DFT results

rev-vdW-DF2//r2SCAN+rVV10 run on TiN(111), with a full layer of O in the places of the next N, and H on one O in three, carrying the product of Ru(chd)(CO)3 → Ru(chd)(CO)2* + CO, reaction Ru(chd)(CO)2* + H2 → RuH(chd)(CO)2* + H* (with that H on an atom that held the fragment), 0.93 nm² cell (remark: not checked against measurements; other bonds change too) finished: energy of the adsorbed products relative to the separated reactants = 0.30 eV
transition-state theory on r2SCAN+rVV10 run on amorphous HfO2 with 6.7 OH per nm², HfI4 adsorbed on a full inhibitor layer of bis(dimethylamino)dimethylsilane (bound by SiMe2(NMe2)2 + H* → SiC4H12N* + C2H7N; 1.7 per nm²), less one molecule per cell,, 1.19 nm² cell (remark: not checked against measurements; one patch of a glass that a learned potential made; with estimated vibrations) finished: log10 k_des (k_des in s⁻¹) for desorption of the intact molecule at 150 °C = 2.9, log10 k_des (k_des in s⁻¹) for desorption of the intact molecule at 250 °C = 6.0, log10 k_des (k_des in s⁻¹) for desorption of the intact molecule at 350 °C = 8.0
r2SCAN+rVV10 run on bare W(110) surface, reaction Hf(NMe2)4 → C8H23HfN4* + H* (by C-H scission; Hf(NMe2)4 = tetrakis(dimethylamido)hafnium) at a full inhibitor layer of acetone (bound by acetone → C3H5O* + ½ H2; 4.7 per nm²), 1.48 nm² surface unit cell (remark: an unconfirmed saddle) finished: Bader charge on the reacting W atom in the transition state = 0.35 e, Bader charge on the reacting C atom in the transition state = 0.46 e, Bader charge on the reacting H atom in the transition state = -0.27 e
rev-vdW-DF2//r2SCAN+rVV10 run on (101) surface of α-cristobalite SiO₂ at a coverage of 4.9 OCH₃ nm⁻², reaction OMe* + MoCl5 → Cl* + MoCl4(OMe), 1.63 nm² surface unit cell (remark: not checked against measurements) finished: energy of the adsorbed products relative to the separated reactants = -0.56 eV, reaction energy to the fully separated products, referenced to the separated reactants = 0.01 eV, energy of desorption of the volatile product = 0.58 eV
rev-vdW-DF2//r2SCAN+rVV10 run on Ru(0001)-(2×2)-O (0.25 ML, hcp sites), reaction Ru(EtCp)2 → C14H17Ru* + H* (by C-H scission, on the surface's metal atoms; Ru(EtCp)2 = bis(ethylcyclopentadienyl)ruthenium) at a full inhibitor layer of aniline (bound by aniline → C6H6N* + ½ H2; 4.0 per nm²), less one molecule per cell,, 1.76 nm² surface unit cell (remark: not checked against measurements) finished: E_TS − E(separated reactants) = 0.51 eV, E_TS − E_IS, with the adsorbed state as initial state (IS) = 1.16 eV, change in transition-state energy on inhibition, inhibited minus uninhibited, most favourable site on each surface = 1.32 eV, energy of the adsorbed products relative to the separated reactants = 0.26 eV